Calculated properties

crystal  theory  remark  result
a-Hf₀.₉Be₀.₁O₁.₉ on top of GaN  r²SCAN with hybrid band edges  a learned potential made the glass; this method failed a lab check: barrier for electrons  electron barrier 1.851 eV
film of TiSi(001) (Pnma) on AlInP₂(100) (P4̄m2) [zincblende (110)]  r²SCAN+rVV10  this method failed a lab check: work of separation  work of separation 1.42 J/m²